Calculated properties

reaction Ir(MeCp)(cod)* → Ir(cyclo[C(CH2)CHCHCHCH])(cod)* + H* on Ir(111) precovered with 7.4 O per nm², 1.61 nm² cell, cod: 1,5-cyclooctadiene by rev-vdW-DF2 => C-H bond length in the transition state (breaking bond) 1.53 Å, transition-state imaginary-mode wavenumber with immobile slab atoms, sign dropped 878 cm-1, Bader charge on the adsorbate in the transition state (net) 0.51 e, ΔE_ZPE‡ for the forward reaction -0.14 eV